Computed values

According to r2SCAN meta-GGA, tetragonal Mg2TiRh4Sn in P4/mmm has a reflectivity for light of wavelength 450 nm of 51 %, a reflectivity for light of wavelength 550 nm of 54 %, a reflectivity for light of wavelength 633 nm of 50 % and a reflectivity for light of wavelength 650 nm of 50 %. At the r2SCAN meta-GGA level, La3Pt8Sb in R3m shows a reflectivity for light of wavelength 450 nm of 53 %, a reflectivity for light of wavelength 550 nm of 53 %, a reflectivity for light of wavelength 633 nm of 52 % and a reflectivity for light of wavelength 650 nm of 52 %. At the r2SCAN meta-GGA level, Ta5AlP2 in I4/mcm shows a reflectivity for light of wavelength 450 nm of 49 %, a reflectivity for light of wavelength 550 nm of 55 %, a reflectivity for light of wavelength 633 nm of 55 % and a reflectivity for light of wavelength 650 nm of 54 %. According to r2SCAN meta-GGA, tetragonal LaRu2GeP in I4mm has a reflectivity for light of wavelength 450 nm of 42 %, a reflectivity for light of wavelength 550 nm of 46 %, a reflectivity for light of wavelength 633 nm of 44 % and a reflectivity for light of wavelength 650 nm of 43 %. At the r2SCAN meta-GGA level, Y2MnInC in P4/mmm shows a reflectivity for light of wavelength 450 nm of 48 %, a reflectivity for light of wavelength 550 nm of 50 %, a reflectivity for light of wavelength 633 nm of 47 % and a reflectivity for light of wavelength 650 nm of 48 %. According to r2SCAN meta-GGA, orthorhombic SmPd2Ga in Pnma has a reflectivity for light of wavelength 450 nm of 51 %, a reflectivity for light of wavelength 550 nm of 51 %, a reflectivity for light of wavelength 633 nm of 54 % and a reflectivity for light of wavelength 650 nm of 54 %. At the r2SCAN meta-GGA level, tetragonal Ca2CuZn in P4/mmm shows a reflectivity for light of wavelength 450 nm of 43 %, a reflectivity for light of wavelength 550 nm of 44 %, a reflectivity for light of wavelength 633 nm of 53 % and a reflectivity for light of wavelength 650 nm of 56 %. According to r2SCAN meta-GGA, hexagonal Ti4AsPN2 in P-6m2 has a reflectivity for light of wavelength 450 nm of 54 %, a reflectivity for light of wavelength 550 nm of 56 %, a reflectivity for light of wavelength 633 nm of 55 % and a reflectivity for light of wavelength 650 nm of 55 %.